Relaxed structures from a DFT study of interstitial Ga at the Lomer edge dislocation in Si (Fd-3m)

They can include metastable forms and reference structures, such as a clean host or a free molecule. Learned potentials proposed many of the starting structures, and made any amorphous part.

The defect in the dipole's cell (GaSi560, charge +1), relaxed in r2SCAN:
561
Lattice="19.118 -19.3038 -1.9265 19.1181 19.3038 1.9234 0 0 15.3992" pbc="T T T"
Si 19.199 -17.25 -0.002
Si 21.216 -15.867 -0.003
Si 17.395 -15.836 -0.003
Si 15.895 -11.675 -0.002
Si 19.629 -11.739 -0.003
Si 23.468 -11.737 -0.004
Si 12.127 -11.55 -0.002
Si 25.449 -10.376 -0.004
Si 10.195 -10.286 -0.002
Si 14.052 -10.289 -0.002
Si 17.786 -10.316 -0.002
Si 21.553 -10.347 -0.003
Si 8.274 -6.469 -0.002
Si 12.116 -6.468 -0.002
Si 15.827 -6.307 -0.002
Si 19.531 -6.194 -0.003
Si 23.395 -6.171 -0.003
Si 27.342 -6.058 -0.009
Si 31.287 -6.059 -0.009
Si 10.194 -5.235 -0.002
Si 6.49 -5.02 -0.002
Si 13.899 -5.02 -0.002
Si 17.58 -4.814 -0.003
Si 21.396 -4.807 -0.004
Si 25.29 -4.747 -0.01
Si 33.339 -4.748 -0.009
Si 29.315 -4.623 -0.033
Si 9.004 -1.243 -0.002
Si 11.386 -1.244 -0.002
Si 5.411 -0.765 -0.001
Si 14.979 -0.765 -0.003
Si 1.54 -0.71 -0.002
Si 18.852 -0.71 -0.003
Si 22.723 -0.668 -0.006
Si 35.906 -0.668 -0.007
Si 26.662 -0.538 -0.018
Si 31.968 -0.539 -0.018
Si 18.851 -18.591 1.924
Si 17.58 -14.483 1.924
Si 21.394 -14.497 1.922
Si 19.533 -13.105 1.923
Si 23.396 -13.138 1.922
Si 15.829 -12.988 1.921
Si 10.195 -9.006 1.923
Si 14.051 -9.005 1.922
Si 17.784 -8.981 1.922
Si 21.551 -8.956 1.922
Si 25.447 -8.943 1.922
Si 29.314 -8.938 1.922
Si 8.262 -7.743 1.923
Si 12.127 -7.742 1.923
Si 15.896 -7.619 1.922
Si 19.63 -7.56 1.922
Si 23.471 -7.572 1.922
Si 27.376 -7.497 1.922
Si 10.194 -3.99 1.923
Si 6.584 -3.72 1.923
Si 13.806 -3.72 1.923
Si 17.39 -3.459 1.922
Si 21.213 -3.439 1.922
Si 25.137 -3.36 1.921
Si 33.493 -3.362 1.922
Si 29.317 -3.232 1.922
Si 8.506 -2.476 1.923
Si 11.883 -2.477 1.923
Si 4.987 -2.097 1.924
Si 15.403 -2.097 1.922
Si 19.199 -2.052 1.922
Si 23.048 -2.016 1.922
Si 35.581 -2.017 1.921
Si 27.051 -1.917 1.922
Si 31.581 -1.918 1.922
Ga 29.302 -0.289 1.92
Si 7.939 1.894 1.923
Si 12.451 1.893 1.923
Si 3.938 2.02 1.924
Si 16.453 2.02 1.923
Si 20.311 2.054 1.922
Si 24.101 2.105 1.923
Si 34.527 2.104 1.921
Si 27.625 2.491 1.921
Si 31.003 2.487 1.922
Si 10.195 3.107 1.923
Si 6.044 3.341 1.923
Si 14.346 3.34 1.923
Si 18.293 3.437 1.923
Si 22.114 3.468 1.923
Si 25.695 3.729 1.922
Si 32.933 3.728 1.921
Si 29.315 4.003 1.921
Si 8.258 7.477 1.923
Si 12.133 7.477 1.923
Si 16.04 7.566 1.923
Si 19.881 7.564 1.923
Si 23.613 7.629 1.922
Si 27.382 7.753 1.922
Si 10.195 8.919 1.922
Si 14.06 8.927 1.922
Si 17.956 8.955 1.923
Si 21.723 8.988 1.922
Si 25.457 9.014 1.922
Si 23.682 12.996 1.922
Si 16.116 13.131 1.923
Si 19.978 13.109 1.923
Si 18.114 14.496 1.922
Si 21.928 14.489 1.922
Si 19.2 -17.249 3.849
Si 21.217 -15.867 3.847
Si 17.394 -15.839 3.848
Si 15.895 -11.676 3.847
Si 19.629 -11.739 3.848
Si 23.468 -11.737 3.847
Si 12.128 -11.549 3.848
Si 25.449 -10.375 3.848
Si 10.195 -10.286 3.848
Si 14.052 -10.288 3.847
Si 17.785 -10.316 3.847
Si 21.553 -10.346 3.847
Si 8.274 -6.468 3.848
Si 12.116 -6.468 3.847
Si 15.827 -6.307 3.847
Si 19.531 -6.194 3.847
Si 23.395 -6.171 3.847
Si 10.194 -5.235 3.848
Si 6.49 -5.02 3.848
Si 13.899 -5.02 3.848
Si 17.58 -4.814 3.847
Si 21.396 -4.807 3.848
Si 9.004 -1.244 3.848
Si 11.386 -1.244 3.848
Si 5.411 -0.765 3.849
Si 14.979 -0.765 3.847
Si 1.54 -0.71 3.849
Si 18.851 -0.71 3.848
Si 35.906 -0.669 3.85
Si 7.545 0.544 3.848
Si 12.844 0.544 3.848
Si 3.604 0.668 3.849
Si 16.787 0.668 3.848
Si 20.659 0.713 3.848
Si 24.522 0.776 3.848
Si 34.107 0.775 3.846
Si 10.195 4.568 3.848
Si 6.17 4.738 3.848
Si 14.221 4.737 3.848
Si 18.114 4.806 3.848
Si 21.929 4.82 3.849
Si 25.61 5.031 3.847
Si 33.017 5.031 3.847
Si 8.233 6.031 3.848
Si 12.157 6.03 3.848
Si 16.112 6.164 3.848
Si 19.976 6.197 3.848
Si 23.68 6.315 3.846
Si 27.393 6.479 3.847
Si 31.235 6.48 3.846
Si 17.958 10.345 3.848
Si 21.724 10.323 3.847
Si 25.457 10.298 3.847
Si 14.063 10.36 3.848
Si 16.038 11.73 3.848
Si 19.879 11.742 3.848
Si 23.613 11.684 3.847
Si 12.135 11.806 3.848
Si 22.119 15.844 3.847
Si 18.298 15.865 3.848
Si 20.311 17.252 3.847
Si 27.342 -6.058 3.852
Si 31.287 -6.059 3.852
Si 25.29 -4.747 3.852
Si 33.339 -4.748 3.853
Si 29.315 -4.623 3.876
Si 22.723 -0.668 3.851
Si 26.662 -0.538 3.862
Si 31.968 -0.539 3.861
Si 28.11 1.287 3.89
Si 30.521 1.286 3.892
Si 29.314 5.246 3.85
Si 18.85 -18.593 5.773
Si 17.581 -14.483 5.773
Si 21.395 -14.497 5.772
Si 19.534 -13.106 5.772
Si 23.397 -13.138 5.772
Si 15.834 -12.983 5.775
Si 10.195 -9.005 5.772
Si 14.052 -9.004 5.772
Si 17.785 -8.98 5.771
Si 21.552 -8.956 5.772
Si 25.447 -8.943 5.774
Si 29.314 -8.936 5.773
Si 8.262 -7.742 5.773
Si 12.127 -7.742 5.772
Si 15.896 -7.619 5.772
Si 19.63 -7.56 5.772
Si 23.471 -7.572 5.773
Si 27.374 -7.497 5.778
Si 10.194 -3.99 5.773
Si 6.583 -3.72 5.773
Si 13.806 -3.72 5.773
Si 17.39 -3.459 5.772
Si 21.216 -3.437 5.772
Si 25.163 -3.343 5.772
Si 33.467 -3.344 5.773
Si 29.315 -3.121 5.773
Si 8.505 -2.476 5.773
Si 11.883 -2.477 5.773
Si 4.986 -2.097 5.774
Si 15.404 -2.097 5.772
Si 19.2 -2.053 5.773
Si 23.057 -2.022 5.774
Si 35.571 -2.022 5.773
Si 27.063 -1.9 5.778
Si 31.568 -1.901 5.778
Si 7.939 1.894 5.773
Si 12.45 1.893 5.773
Si 3.938 2.021 5.774
Si 16.452 2.02 5.773
Si 20.309 2.055 5.774
Si 24.103 2.103 5.777
Si 34.525 2.103 5.776
Si 27.612 2.51 5.82
Si 31.016 2.509 5.821
Si 10.194 3.107 5.773
Si 6.044 3.341 5.773
Si 14.345 3.34 5.773
Si 18.292 3.437 5.773
Si 22.115 3.464 5.774
Si 25.685 3.741 5.78
Si 32.942 3.74 5.779
Si 29.314 4.007 5.779
Si 8.258 7.477 5.773
Si 12.133 7.477 5.773
Si 16.04 7.566 5.773
Si 19.881 7.564 5.773
Si 23.614 7.628 5.771
Si 27.381 7.754 5.772
Si 10.195 8.919 5.774
Si 14.06 8.927 5.774
Si 17.956 8.955 5.773
Si 21.723 8.987 5.771
Si 25.456 9.015 5.772
Si 23.681 12.996 5.771
Si 16.116 13.132 5.773
Si 19.977 13.109 5.772
Si 18.113 14.497 5.773
Si 21.928 14.489 5.772
Si 19.2 -17.249 7.697
Si 21.216 -15.867 7.697
Si 17.392 -15.84 7.697
Si 15.9 -11.67 7.697
Si 19.63 -11.738 7.697
Si 23.469 -11.736 7.697
Si 12.129 -11.545 7.698
Si 25.449 -10.376 7.698
Si 10.195 -10.284 7.698
Si 14.054 -10.285 7.697
Si 17.789 -10.312 7.697
Si 21.554 -10.346 7.697
Si 8.274 -6.469 7.698
Si 12.116 -6.468 7.697
Si 15.827 -6.307 7.697
Si 19.532 -6.194 7.697
Si 23.398 -6.168 7.696
Si 27.351 -6.041 7.697
Si 31.278 -6.042 7.697
Si 10.194 -5.235 7.698
Si 6.49 -5.02 7.698
Si 13.9 -5.02 7.697
Si 17.58 -4.814 7.697
Si 21.397 -4.807 7.697
Si 25.291 -4.743 7.697
Si 33.338 -4.744 7.698
Si 29.315 -4.581 7.7
Si 9.004 -1.244 7.697
Si 11.386 -1.244 7.698
Si 5.411 -0.765 7.699
Si 14.978 -0.765 7.697
Si 1.541 -0.71 7.699
Si 18.85 -0.71 7.698
Si 22.723 -0.667 7.698
Si 35.906 -0.667 7.697
Si 26.664 -0.545 7.699
Si 31.965 -0.545 7.699
Si 7.545 0.544 7.698
Si 12.844 0.544 7.698
Si 3.604 0.668 7.699
Si 16.786 0.667 7.697
Si 20.659 0.711 7.697
Si 24.53 0.766 7.698
Si 34.099 0.766 7.697
Si 28.124 1.241 7.71
Si 30.504 1.24 7.711
Si 10.195 4.568 7.698
Si 6.17 4.738 7.698
Si 14.22 4.737 7.698
Si 18.113 4.807 7.698
Si 21.928 4.82 7.699
Si 25.603 5.039 7.704
Si 33.024 5.038 7.703
Si 29.314 5.255 7.702
Si 8.233 6.031 7.699
Si 12.157 6.03 7.699
Si 16.111 6.165 7.699
Si 19.975 6.197 7.698
Si 23.674 6.321 7.7
Si 27.389 6.482 7.698
Si 31.238 6.483 7.698
Si 17.958 10.346 7.698
Si 21.724 10.324 7.696
Si 25.457 10.299 7.696
Si 14.064 10.36 7.701
Si 16.039 11.73 7.699
Si 19.879 11.743 7.697
Si 23.613 11.685 7.696
Si 12.137 11.806 7.705
Si 22.118 15.844 7.697
Si 18.294 15.867 7.698
Si 20.309 17.251 7.698
Si 18.85 -18.593 9.622
Si 17.582 -14.483 9.621
Si 21.395 -14.497 9.621
Si 19.534 -13.106 9.621
Si 23.396 -13.139 9.621
Si 15.834 -12.984 9.62
Si 10.195 -9.005 9.623
Si 14.052 -9.004 9.623
Si 17.785 -8.98 9.623
Si 21.553 -8.955 9.621
Si 25.449 -8.938 9.621
Si 29.314 -8.932 9.621
Si 8.262 -7.742 9.623
Si 12.127 -7.742 9.623
Si 15.896 -7.618 9.623
Si 19.63 -7.56 9.622
Si 23.472 -7.57 9.621
Si 27.377 -7.489 9.621
Si 10.194 -3.99 9.623
Si 6.583 -3.72 9.623
Si 13.806 -3.72 9.622
Si 17.39 -3.459 9.622
Si 21.217 -3.437 9.622
Si 25.164 -3.344 9.621
Si 33.466 -3.345 9.621
Si 29.315 -3.114 9.621
Si 8.505 -2.476 9.623
Si 11.884 -2.477 9.623
Si 4.986 -2.098 9.623
Si 15.404 -2.097 9.622
Si 19.2 -2.053 9.622
Si 23.058 -2.021 9.622
Si 35.57 -2.022 9.621
Si 27.06 -1.9 9.621
Si 31.569 -1.9 9.621
Si 7.939 1.894 9.623
Si 12.45 1.893 9.623
Si 3.938 2.02 9.623
Si 16.452 2.02 9.622
Si 20.31 2.054 9.622
Si 24.104 2.101 9.622
Si 34.524 2.102 9.621
Si 27.623 2.488 9.621
Si 31.005 2.487 9.621
Si 10.195 3.107 9.623
Si 6.044 3.341 9.623
Si 14.345 3.34 9.623
Si 18.292 3.436 9.622
Si 22.117 3.463 9.622
Si 25.698 3.727 9.621
Si 32.929 3.727 9.621
Si 29.314 3.999 9.621
Si 8.258 7.478 9.623
Si 12.133 7.477 9.623
Si 16.04 7.566 9.624
Si 19.88 7.565 9.622
Si 23.609 7.635 9.622
Si 27.38 7.758 9.621
Si 10.195 8.92 9.624
Si 14.06 8.927 9.625
Si 17.955 8.956 9.623
Si 21.719 8.992 9.622
Si 25.454 9.018 9.622
Si 23.681 12.996 9.622
Si 16.113 13.134 9.623
Si 19.977 13.109 9.623
Si 18.113 14.496 9.623
Si 21.928 14.489 9.622
Si 19.2 -17.249 11.546
Si 21.217 -15.867 11.546
Si 17.394 -15.839 11.546
Si 15.895 -11.676 11.548
Si 19.629 -11.739 11.546
Si 23.468 -11.737 11.545
Si 12.128 -11.549 11.547
Si 25.449 -10.376 11.544
Si 10.195 -10.286 11.548
Si 14.052 -10.288 11.547
Si 17.785 -10.317 11.548
Si 21.553 -10.346 11.546
Si 8.274 -6.468 11.548
Si 12.116 -6.468 11.548
Si 15.828 -6.307 11.548
Si 19.532 -6.193 11.547
Si 23.398 -6.168 11.546
Si 27.351 -6.041 11.546
Si 31.278 -6.042 11.546
Si 10.194 -5.235 11.548
Si 6.49 -5.02 11.548
Si 13.9 -5.02 11.548
Si 17.58 -4.814 11.547
Si 21.397 -4.807 11.546
Si 25.291 -4.743 11.545
Si 33.338 -4.744 11.545
Si 29.315 -4.58 11.543
Si 9.004 -1.244 11.547
Si 11.386 -1.244 11.548
Si 5.411 -0.765 11.548
Si 14.978 -0.765 11.547
Si 1.541 -0.71 11.548
Si 18.85 -0.71 11.547
Si 22.723 -0.667 11.546
Si 35.905 -0.667 11.544
Si 26.664 -0.545 11.543
Si 31.965 -0.545 11.543
Si 7.545 0.544 11.548
Si 12.844 0.544 11.547
Si 3.604 0.668 11.548
Si 16.786 0.667 11.547
Si 20.659 0.711 11.546
Si 24.53 0.766 11.545
Si 34.099 0.766 11.544
Si 28.124 1.241 11.531
Si 30.503 1.24 11.532
Si 10.195 4.567 11.548
Si 6.17 4.738 11.548
Si 14.22 4.737 11.548
Si 18.114 4.806 11.547
Si 21.928 4.82 11.546
Si 25.603 5.039 11.538
Si 33.024 5.038 11.538
Si 29.314 5.255 11.54
Si 8.233 6.03 11.548
Si 12.157 6.03 11.548
Si 16.112 6.163 11.548
Si 19.976 6.197 11.547
Si 23.674 6.321 11.544
Si 27.39 6.482 11.544
Si 31.238 6.483 11.544
Si 17.957 10.347 11.548
Si 21.724 10.324 11.548
Si 25.457 10.3 11.547
Si 14.06 10.365 11.548
Si 16.038 11.732 11.548
Si 19.878 11.743 11.548
Si 23.612 11.685 11.547
Si 12.133 11.814 11.548
Si 22.118 15.844 11.547
Si 18.293 15.867 11.547
Si 20.309 17.251 11.547
Si 27.611 2.51 13.421
Si 31.016 2.509 13.421
Si 18.85 -18.591 13.471
Si 17.581 -14.483 13.47
Si 21.394 -14.497 13.471
Si 19.533 -13.105 13.471
Si 23.396 -13.138 13.471
Si 15.829 -12.988 13.473
Si 10.195 -9.006 13.472
Si 14.051 -9.005 13.472
Si 17.784 -8.981 13.472
Si 21.552 -8.956 13.471
Si 25.447 -8.943 13.469
Si 29.314 -8.936 13.47
Si 8.263 -7.743 13.473
Si 12.127 -7.742 13.472
Si 15.896 -7.619 13.472
Si 19.629 -7.561 13.471
Si 23.471 -7.572 13.47
Si 27.374 -7.497 13.464
Si 10.194 -3.99 13.473
Si 6.583 -3.72 13.473
Si 13.806 -3.719 13.472
Si 17.391 -3.458 13.472
Si 21.217 -3.437 13.471
Si 25.163 -3.342 13.47
Si 33.467 -3.344 13.47
Si 29.315 -3.12 13.47
Si 8.505 -2.476 13.472
Si 11.883 -2.477 13.473
Si 4.986 -2.097 13.473
Si 15.404 -2.097 13.472
Si 19.2 -2.053 13.472
Si 23.057 -2.021 13.469
Si 35.57 -2.022 13.468
Si 27.063 -1.9 13.465
Si 31.567 -1.901 13.465
Si 7.939 1.894 13.473
Si 12.45 1.893 13.473
Si 3.938 2.02 13.473
Si 16.452 2.02 13.472
Si 20.309 2.055 13.471
Si 24.103 2.104 13.467
Si 34.525 2.103 13.465
Si 10.195 3.107 13.473
Si 6.044 3.341 13.472
Si 14.345 3.34 13.473
Si 18.292 3.436 13.472
Si 22.115 3.464 13.471
Si 25.685 3.741 13.463
Si 32.942 3.74 13.463
Si 29.314 4.007 13.463
Si 8.258 7.478 13.472
Si 12.133 7.477 13.472
Si 16.041 7.565 13.472
Si 19.881 7.564 13.472
Si 23.614 7.628 13.472
Si 27.381 7.754 13.471
Si 10.195 8.92 13.471
Si 14.06 8.927 13.471
Si 17.956 8.955 13.472
Si 21.723 8.987 13.472
Si 25.456 9.015 13.472
Si 23.681 12.997 13.472
Si 16.113 13.134 13.473
Si 19.977 13.11 13.473
Si 18.112 14.497 13.472
Si 21.928 14.489 13.472
Si 7.545 0.544 15.398
Si 12.844 0.544 15.397
Si 3.604 0.668 15.398
Si 16.787 0.668 15.397
Si 20.659 0.713 15.396
Si 24.522 0.777 15.396
Si 34.107 0.776 15.395
Si 28.109 1.288 15.352
Si 30.521 1.286 15.35
Si 10.195 4.568 15.397
Si 6.17 4.738 15.397
Si 14.22 4.737 15.397
Si 18.114 4.806 15.397
Si 21.929 4.821 15.396
Si 25.61 5.032 15.396
Si 33.017 5.031 15.395
Si 29.314 5.246 15.392
Si 8.233 6.031 15.397
Si 12.157 6.03 15.397
Si 16.112 6.164 15.397
Si 19.976 6.198 15.397
Si 23.679 6.316 15.398
Si 27.393 6.479 15.396
Si 31.235 6.48 15.395
Si 17.958 10.345 15.397
Si 21.725 10.323 15.397
Si 25.458 10.298 15.397
Si 14.064 10.36 15.395
Si 16.039 11.73 15.396
Si 19.879 11.742 15.397
Si 23.613 11.684 15.397
Si 12.137 11.806 15.391
Si 22.118 15.844 15.397
Si 18.293 15.867 15.397
Si 20.309 17.251 15.396
